DFT results

## orthorhombic Ag2CdSiSe2Te2 (Fmm2, #42)
PBEsol results
shear modulus (Hill average): 14.80 GPa
Young's modulus (Hill average): 40.56 GPa
Poisson's ratio (Hill average): 0.370
longitudinal speed of sound in a polycrystal: 3.527 km/s
transverse speed of sound in a polycrystal: 1.601 km/s
elastic Debye temperature: 177.7 K

## rhombohedral ZrTiV2N4 (R-3m, #166)
SevenNet-0 (machine-learned potential) results
shear modulus (Hill average): 66.67 GPa
Young's modulus (Hill average): 183.5 GPa
elastic constant C11: 363.8 GPa
elastic constant C12: 241.7 GPa
elastic constant C13: 194.2 GPa
elastic constant C33: 281.5 GPa

## LiYS2 (I41/amd)
PET-OMAD-S (machine-learned potential) results
shear modulus (Hill average): 36.00 GPa
Young's modulus (Hill average): 89.39 GPa
elastic constant C11: 160.7 GPa
elastic constant C12: 30.36 GPa
elastic constant C13: 25.86 GPa
elastic constant C33: 71.31 GPa

## tetragonal VMn5Ga4 (P4/mmm, #123)
PET-OMat-S (machine-learned potential) results
shear modulus (Hill average): 52.13 GPa
Young's modulus (Hill average): 132.8 GPa
elastic constant C11: 199.7 GPa
elastic constant C12: 59.03 GPa
elastic constant C13: 79.21 GPa
elastic constant C33: 97.60 GPa

## tetragonal V5CrPd2 (P-4m2, #115)
SevenNet-l3i5 (machine-learned potential) results
shear modulus (Hill average): 36.67 GPa
Young's modulus (Hill average): 103.5 GPa
highest zone-centre vibration of the computed cell: 251.3 cm⁻¹
energy of mixing from Cr3Pd and V3Pd in the Pm-3n structure: -25.73 meV/atom
Poisson's ratio (Hill average): 0.411
longitudinal speed of sound in a polycrystal: 5.564 km/s

## orthorhombic Cs2K4IBr5 (Cmmm, #65)
HSE06 results
shear modulus (Hill average): 6.03 GPa
Young's modulus (Hill average): 15.44 GPa
energy of mixing from CsK2Br3 and CsK2I3 in the I4/mmm structure: 17.36 meV/atom
Poisson's ratio (Hill average): 0.280
longitudinal speed of sound in a polycrystal: 2.575 km/s
transverse speed of sound in a polycrystal: 1.424 km/s

## orthorhombic Cr4FeIr4 (Imm2, #44)
MACE-MPA-0 (machine-learned potential) results
shear modulus (Hill average): 131.2 GPa
Young's modulus (Hill average): 323.6 GPa
highest zone-centre vibration of the computed cell: 206.5 cm⁻¹
Poisson's ratio (Hill average): 0.234
longitudinal speed of sound in a polycrystal: 5.100 km/s
transverse speed of sound in a polycrystal: 3.006 km/s

## rhombohedral FrNa2Cu3P2 (R-3m, #166)
PET-MAD-S 1.6 (machine-learned potential) results
shear modulus (Hill average): 16.45 GPa
Young's modulus (Hill average): 41.98 GPa
elastic constant C11: 55.35 GPa
elastic constant C12: 18.82 GPa
elastic constant C13: 15.81 GPa
elastic constant C33: 70.16 GPa

## monoclinic Mg2AlNb6C3 (Cm, #8)
PET-OMAD-S (machine-learned potential) results
shear modulus (Hill average): 82.90 GPa
Young's modulus (Hill average): 205.5 GPa
highest zone-centre vibration of the computed cell: 678.5 cm⁻¹
energy of mixing from MgNb2C and AlNb2C in the R3m structure: 4.157 meV/atom
Poisson's ratio (Hill average): 0.239
longitudinal speed of sound in a polycrystal: 6.283 km/s

## orthorhombic CdHg2STe2 (Imm2, #44)
PBEsol results
shear modulus (Hill average): 14.11 GPa
Young's modulus (Hill average): 38.45 GPa
Poisson's ratio (Hill average): 0.363
longitudinal speed of sound in a polycrystal: 3.030 km/s
transverse speed of sound in a polycrystal: 1.406 km/s
elastic Debye temperature: 150.0 K

## monoclinic GaAlInN3 (Cc, #9)
MACE-MPA-0+D3(BJ) (machine-learned potential) results
shear modulus (Hill average): 87.19 GPa
Young's modulus (Hill average): 223.5 GPa
highest zone-centre vibration of the computed cell: 703.0 cm⁻¹
energy of mixing from GaAl2N3 and GaIn2N3 in the Cc structure: 3.868 meV/atom
Poisson's ratio (Hill average): 0.282
Vickers hardness (empirical estimate): 13.16 GPa

## tetragonal CrMn2Si (P4/mmm, #123)
MACE-MPA-0 (machine-learned potential) results
shear modulus (Hill average): 99.91 GPa
Young's modulus (Hill average): 250.7 GPa
elastic constant C11: 235.0 GPa
elastic constant C12: 130.8 GPa
elastic constant C13: 115.8 GPa
elastic constant C33: 357.7 GPa

## tetragonal IrPdZnSn (I-4m2, #119)
SevenNet-0 (machine-learned potential) results
shear modulus (Hill average): 13.39 GPa
Young's modulus (Hill average): 39.07 GPa
elastic constant C11: 161.2 GPa
elastic constant C12: 150.3 GPa
elastic constant C13: 154.6 GPa
elastic constant C33: 171.0 GPa

## monoclinic MgZnGeSi2O8 (Cm, #8)
SevenNet-l3i5 (machine-learned potential) results
shear modulus (Hill average): 56.87 GPa
Young's modulus (Hill average): 142.4 GPa
highest zone-centre vibration of the computed cell: 989.5 cm⁻¹
energy of mixing from Zn2GeSi2O8 and Mg2GeSi2O8 in the C2/m structure: 1.326 meV/atom
Poisson's ratio (Hill average): 0.252
longitudinal speed of sound in a polycrystal: 6.560 km/s

## Al5P4Sb (Imm2)
MACE-MPA-0 (machine-learned potential) results
shear modulus (Hill average): 40.36 GPa
Young's modulus (Hill average): 104.7 GPa
highest zone-centre vibration of the computed cell: 430.5 cm⁻¹
Poisson's ratio (Hill average): 0.297
Vickers hardness (empirical estimate): 6.095 GPa
longitudinal speed of sound in a polycrystal: 7.008 km/s

## monoclinic AlTe (aluminium monotelluride) (C2/m, #12)
r2SCAN+D3(BJ) results
shear modulus (Hill average): 15.52 GPa
Young's modulus (Hill average): 38.43 GPa
Poisson's ratio (Hill average): 0.238

## orthorhombic Pb4SeTe2S (Cmmm, #65)
PBEsol results
shear modulus (Hill average): 28.26 GPa
Young's modulus (Hill average): 71.33 GPa
Poisson's ratio (Hill average): 0.262
longitudinal speed of sound in a polycrystal: 3.272 km/s
transverse speed of sound in a polycrystal: 1.859 km/s
elastic Debye temperature: 197.3 K

## tetragonal MgYSc (P4/nmm, #129)
PET-MAD-S 1.6 (machine-learned potential) results
shear modulus (Hill average): 16.44 GPa
Young's modulus (Hill average): 43.61 GPa
elastic constant C11: 68.48 GPa
elastic constant C12: 18.18 GPa
elastic constant C13: 39.81 GPa
elastic constant C33: 44.67 GPa

## tetragonal Ni4In2Sn5Bi (P-42m, #111)
PET-OMat-S (machine-learned potential) results
shear modulus (Hill average): 26.65 GPa
Young's modulus (Hill average): 71.37 GPa
highest zone-centre vibration of the computed cell: 174.9 cm⁻¹
energy of mixing from Ni2InSn3 and Ni2InBi3 in the P42/mcm structure: 16.17 meV/atom
Poisson's ratio (Hill average): 0.339
longitudinal speed of sound in a polycrystal: 3.625 km/s

## Fe5Co3PdNi (P4mm)
PBEsol results
shear modulus (Hill average): 81.27 GPa
Young's modulus (Hill average): 215.9 GPa
elastic constant C11: 301.9 GPa
elastic constant C12: 124.2 GPa
elastic constant C13: 193.9 GPa
elastic constant C33: 264.1 GPa

## AsP3 (R3)
HSE06 results
shear modulus (Hill average): 26.06 GPa
Young's modulus (Hill average): 65.03 GPa
elastic constant C11: 80.91 GPa
elastic constant C12: 25.14 GPa
elastic constant C13: 30.29 GPa
elastic constant C33: 56.68 GPa

## rhombohedral Sr2AuP (R3m, #160)
PBEsol results
remark: doubtful: it relaxed to a cell whose proportions differ from the given one's by over 8%
shear modulus (Hill average): 16.73 GPa
Young's modulus (Hill average): 43.18 GPa
Poisson's ratio (Hill average): 0.291
longitudinal speed of sound in a polycrystal: 3.213 km/s
transverse speed of sound in a polycrystal: 1.744 km/s
elastic Debye temperature: 185.6 K

## K2Li2TiS4 (P1)
MACE-MPA-0+D3(BJ) (machine-learned potential) results
shear modulus (Hill average): 12.44 GPa
Young's modulus (Hill average): 31.56 GPa
highest zone-centre vibration of the computed cell: 508.7 cm⁻¹
Poisson's ratio (Hill average): 0.269
longitudinal speed of sound in a polycrystal: 4.274 km/s
transverse speed of sound in a polycrystal: 2.404 km/s

## InAl2GaP2Sb2 (P1)
PET-OMAD-S (machine-learned potential) results
shear modulus (Hill average): 30.87 GPa
Young's modulus (Hill average): 79.20 GPa
highest zone-centre vibration of the computed cell: 418.3 cm⁻¹
energy of mixing from InGa3P2Sb2 and InAl3P2Sb2 in the C2 structure: 2.590 meV/atom
Poisson's ratio (Hill average): 0.283
Vickers hardness (empirical estimate): 4.662 GPa

## cubic Ac (actinium) (Fm-3m, #225)
MACE-MPA-0 (machine-learned potential) results
shear modulus (Hill average): 20.17 GPa
Young's modulus (Hill average): 50.14 GPa
elastic constant C11: 54.48 GPa
elastic constant C12: 21.49 GPa
elastic constant C44: 23.08 GPa
Poisson's ratio (Hill average): 0.243

## cubic MgTiIrGa (F-43m, #216)
MACE-MPA-0+D3(BJ) (machine-learned potential) results
shear modulus (Hill average): 66.99 GPa
Young's modulus (Hill average): 180.2 GPa
elastic constant C11: 230.4 GPa
elastic constant C12: 175.2 GPa
elastic constant C44: 119.4 GPa
Poisson's ratio (Hill average): 0.345

## TaIr (I41/amd)
PET-OMat-S (machine-learned potential) results
shear modulus (Hill average): 92.71 GPa
Young's modulus (Hill average): 249.2 GPa
elastic constant C11: 366.6 GPa
elastic constant C12: 267.7 GPa
elastic constant C13: 192.5 GPa
elastic constant C33: 370.8 GPa

## tetragonal LiRaAgAs2 (I-4m2, #119)
PET-MAD-S 1.6 (machine-learned potential) results
shear modulus (Hill average): 29.24 GPa
Young's modulus (Hill average): 73.59 GPa
elastic constant C11: 90.49 GPa
elastic constant C12: 27.80 GPa
elastic constant C13: 34.16 GPa
elastic constant C33: 83.63 GPa

## orthorhombic RuFeSi (Cmcm, #63)
PET-OMat-S (machine-learned potential) results
shear modulus (Hill average): 71.90 GPa
Young's modulus (Hill average): 190.5 GPa
Poisson's ratio (Hill average): 0.325

## rhombohedral Sr3Zn3Si2Ge (R32, #155)
PET-OMat-S (machine-learned potential) results
shear modulus (Hill average): 34.62 GPa
Young's modulus (Hill average): 83.51 GPa
highest zone-centre vibration of the computed cell: 300.8 cm⁻¹
energy of mixing from SrZnSi and SrZnGe in the P-6m2 structure: -0.696 meV/atom
Poisson's ratio (Hill average): 0.206
longitudinal speed of sound in a polycrystal: 4.610 km/s

## cubic CsRbV2N4 (F-43m, #216)
PBEsol results
shear modulus (Hill average): 40.66 GPa
Young's modulus (Hill average): 108.8 GPa
elastic constant C11: 147.3 GPa
elastic constant C12: 94.21 GPa
elastic constant C44: 54.14 GPa
Poisson's ratio (Hill average): 0.338

## Ag2ZrCl6 (R-3)
PBEsol results
shear modulus (Hill average): 6.13 GPa
Young's modulus (Hill average): 16.17 GPa
elastic constant C11: 20.37 GPa
elastic constant C12: 11.19 GPa
elastic constant C13: 10.27 GPa